{"formula": "In0.3125Al0.6875As/In0.6875Al0.3125P on In0.3125Ga0.6875As(001)", "xc": "HSE06 + spin-orbit coupling", "CBO (second layer relative to the first layer) [eV]": -0.103, "VBO (first layer relative to the second layer) [eV]": 0.253, "calculated energy gap of the first layer [eV]": 1.888, "calculated energy gap of the second layer [eV]": 2.039}
{"formula": "junction between GaSb0.4375As0.5625 and GaSb0.625As0.375, strained to InP (001)", "xc": "HSE06 + spin-orbit coupling", "CBO (second layer relative to the first layer) [eV]": 0.109, "VBO (first layer relative to the second layer) [eV]": -0.151, "calculated energy gap of the first layer [eV]": 0.690, "calculated energy gap of the second layer [eV]": 0.648}